Compound, Symmetry, System, Theory, Remark, Result
aqueous half-reaction [RuF3(OH)(H2O)2] + e⁻ ⇌ [RuF3(OH)(H2O)2]⁻, -, -, r2SCAN-D4/SMD//B3LYP-D4 with 12 explicit outer waters, the method's mean absolute error on like measurements is 0.30 V, standard reduction potential vs SHE 0.16 V
Si27C18O45H54 model of organosilicate glass (SiCOH) with a methyl-to-silicon ratio of 2:3, -, "one HF molecule, at the minimum-energy site of one simulation cell, centre 2.12 Å from the closest atom of the guest-free glass, closest contact H···O = 1.59 Å", PBE0-D3(BJ) on r2SCAN+rVV10 geometries, not checked against measurements; the glass is a bond-switching model, "solution energy (from the free gas, negative if bound) -0.44 eV"
MoO(HCl)(NH2)Cl3 adsorbed on Mo/N-terminated β-Mo2N(001), -, -, rev-vdW-DF2, "some starts fell apart, so it may be short-lived", net Bader charge on the adsorbate -1.52 e; work function change on adsorption (one adsorbate per 1.08 nm²) -0.30 eV; highest harmonic wavenumber of the adsorbate 3484 cm-1
gas-phase reaction BiH2(NMe2) → BiH3 + MeN=CH2, -, -, ωB97M-V//PBE0-D3(BJ), not checked against measurements, activation enthalpy at 298 K (one step) 265.2 kJ/mol; Gibbs energy of activation at 298 K and 1 bar (one step) 265 kJ/mol; Gibbs energy of activation at 500 K and 1 bar (one step) 265 kJ/mol; Gibbs energy of activation at 700 K and 1 bar (one step) 265 kJ/mol
N_O defect in a-In-Ga-Zn-O with a cation ratio of In:Ga:Zn = 2:1:3, -, "oxygen site, original nearest neighbors: Ga 1.78 Å, Zn 1.88 Å, Zn 1.97 Å", HSE06, "a learned potential made the glass; not checked against measurements, and a related check on crystals missed; the RPA puts such levels lower in energy; one site in one model", transition level below conduction band (+1/-1) 0.34 eV
aqueous cleavage of the Hf-O bond of Hf(OH)3-OTi(OH)3 (a cluster model of doped or mixed HfO2) by water, -, "microsolvated by 3 additional waters, hydrolysis in pure water", PBE0-D3(BJ)/SMD//B3LYP-D4, "this method missed its lab check; the change with temperature is unreliable; the metal has fewer neighbors than in many solids, so may react far more easily than its film; the metal may hold too few waters; ωB97M-V's barriers on metals are below measured ones; forms with a further bridge, which can be much lower, were left out", "log10 of the Eyring rate per bond in s⁻¹ (80 °C, in pure water) 2.7; log10 of the Eyring rate per bond in s⁻¹ (160 °C, in pure water) 4.3"
c-BAs, -, "Cu interstitial, atoms exchanged with reservoirs of the pure elements", r2SCAN with HSE06 band edges, a lower state may be missing; not checked against measurements, formation energy with Fermi level in mid gap 3.60 eV; most stable charge with Fermi level in mid gap 1 e
conversion of HCl and GeH2(GeH3)2 to GeHCl(GeH3)2 and H2 in an aqueous medium, -, "in pure water, 1 M undissociated molecules, continuum solvation only", r2SCAN-D4/SMD//B3LYP-D4, checked against only a few measurements, Gibbs energy of reaction at 25 °C -53.6 kJ/mol
non-crystalline Ta2O5 with 4.7 surface OH groups per square nanometer, -, "bis(ethylcyclopentadienyl)ruthenium adsorbed on a full inhibitor layer of (dimethylamino)trimethylsilane (bound by SiMe3(NMe2) + H* → SiC3H9* + C2H7N; 3.9 per nm²), 1.27 nm² supercell", HSE06-D3(BJ)//r2SCAN+rVV10, not checked against measurements; crowded by its periodic images; one patch of a glass that a learned potential made; the slab has a lower form, molecular adsorption energy (negative if bound) -0.85 eV
"silicon (100) surface, 2×1 dimer reconstruction, with one hydrogen atom on each dimer atom", -, "reaction Si-H* + MoO2Cl2 → Si-Cl* + MoHO2Cl at a full inhibitor layer of butylphosphonic acid (bound by BuPO3H2 + H* → PC4H10O3* + H2; 5.1 per nm²), in-plane cell area 1.18 nm², pressure of the gas 10 Pa", transition-state theory on rev-vdW-DF2//r2SCAN+rVV10, "not checked against measurements; a higher saddle may lie on the way; from a constrained structure, not a true saddle; the true top may be higher; with estimated vibrations", log10 of the rate constant of the reaction from the adsorbed state in s⁻¹ (400 °C) -9.5
gas-phase reaction Mo(CO)5 + Si(OH)(CH3)(OSiH3)2 → MoH(OSi(CH3)(OSiH3)2)(CO)5, -, second reactant: a molecular model of a silanol beside a methyl; surface modeled: a low-k organosilicate, transition-state theory with Eckart tunneling on ωB97M-V//ωB97X-D3(BJ), not checked against measurements, "log10 of the reaction probability per collision (100 °C, high-pressure limit) -15.5; log10 of the reaction probability per collision (200 °C, high-pressure limit) -13.8; log10 of the reaction probability per collision (300 °C, high-pressure limit) -12.6; log10 of the reaction probability per collision (400 °C, high-pressure limit) -11.8"
gaseous SnCl3(OtBu), -, name: (tert-butoxo)trichlorotin, ωB97X-D3(BJ), -, zero-point energy 3.550 eV
gaseous MoCl3⁺, -, "triplet, cation of: molybdenum trichloride", r2SCAN-D4//ωB97X-D3(BJ), "the singlet is spin-contaminated, so the true gap may differ much", electronic energy of the singlet relative to the triplet 0.22 eV
the reaction cyclo[CH2CH2CH2CH2CH2]* → cyclo[CH2CH2CH2CH2CH]* + H* on Si-terminated TiSi(210) (axes b < c < a), -, -, harmonic transition-state theory on rev-vdW-DF2, this method missed its lab check on barriers, "log10 of the forward rate constant in s⁻¹ (200 °C) 3.0; log10 of the forward rate constant in s⁻¹ (300 °C) 4.4; log10 of the forward rate constant in s⁻¹ (400 °C) 5.5; log10 of the backward rate constant in s⁻¹ (300 °C, per site at unit coverages) 8.1; log10 of the reaction probability per collision from the gas (300 °C) -7.0"
gas-phase EI fragmentation pathway CoBr(CO)3 + e⁻ → [CoBr(CO)2]⁺ + CO + 2e⁻, -, -, r2SCAN-D4//ωB97X-D3(BJ), not checked against measurements; a ground state's spin is unsure, thermochemical threshold energy at 0 K 10.23 eV
non-crystalline InGaZnO4 carrying 6.9 OH per nm² of surface, -, "Mo atom (in MoO2; bonded to 2 O, and to 2 O of the surface) of the adsorbed product of the step O-H* + O-MoO2Cl* → (O)2MoO2* + HCl (earlier: MoO2Cl2 binds at O-H and loses Cl as HCl), adsorbate coverage of 0.86 per nm²", r2SCAN on r2SCAN+rVV10 geometries, "one small patch, and a learned potential made the glass; the surface is metastable, as it has a lower form; the product may have lower forms", Bader charge of Mo (ground state) 2.65 e
chlorinated m-HfO2(-111) with 9.2 Cl/nm², -, "reaction Hf* + 4 Cl* + 4 HBr(g) → Hf vacancy + HfBr4(g) + 4 HCl(g) at a top Hf atom (originally bonded to 4 O and 3 Cl), 1.31 nm² surface cell", RPBE//r2SCAN+rVV10, r2SCAN+rVV10 missed its lab check on which materials etch; includes the strain of a crowded layer; may include a rearrangement of the surface, overall reaction energy per atom removed -2.40 eV
monoclinic ZrO2, -, "Ge substituting for Zr, spin state with total moment 1 μB for defect charge +1 and 0 μB for defect charge 0", HSE06, from an extrapolated curve; such values missed their lab check, "relaxation energy (charge +1, from the geometry of charge 0) 1.02 eV; Huang Rhys factor (charge +1, from the geometry of charge 0) 25"
polar orthorhombic (Pca21) ZrO2 with Y on 6.25% of the cation sites and compensating vacancies on 1.56% of the O sites, -, "(001) film at -2% biaxial strain, one quasi-random Zr30Y2O63 cell, uniform polarization reversal with oxygen crossing the cation planes, through Pbcm", r2SCAN+rVV10, -, mean travel of the anions relative to the cations 0.710 Å; effective charge of an anion over its travel -1.96 e
zinc-blende GeSi, F-43m, Fe on Si's site, DD-RSH-CAM, less sure for a partly filled d or f shell; a charge may not be stable; this method missed its lab check, transition level above valence band (-1/-2) 0.75 eV; transition level below conduction band (-1/-2) 0.26 eV
gaseous GeF4(SMe2), -, name: (dimethyl sulfide)tetrafluorogermanium, ωB97M-V without VV10//ωB97X-D3(BJ), not checked against measurements, mean static electronic polarizability 11.3 Å³
amorphous In-Ga oxide (In:Ga = 1:1), -, "O atom (neighbours Ga at 1.91 Å (which has 4 O), In at 2.05 Å (4 O), In at 2.19 Å (5 O); 3.4 Å from the defect) at an O vacancy holding one H (charge 0; as H on metal; the missing O was bonded to 3 In and 1 Ga; nearest metals In at 1.6 Å, Ga at 2.2 Å, In at 2.3 Å, In at 3.3 Å and Ga at 3.6 Å)", r²SCAN, a learned potential made the glass; this form is never the stable one in HSE06, net s spin on the atom (in its PAW sphere) 0.004 electrons; net p spin on the atom (in its PAW sphere) 0.060 electrons
zinc-blende SiC, -, "Ni substituting for Si, spin state with total moment 1 μB for defect charge +1 and 2 μB for defect charge 0", HISS, "such barriers missed their lab check, and real ones can be far lower", Marcus capture barrier (hole capture at charge 0) 0.05 eV
CoCl2(10-14), -, "reaction Co* + 2 Cl* + 2 CH3CN(g) → Co vacancy + CoCl2(CH3CN)2(g) at a top Co atom (originally bonded to 5 Cl), 1.49 nm² cell", ωB97M-V//r2SCAN+rVV10, not checked against measurements, overall reaction energy per atom removed 1.51 eV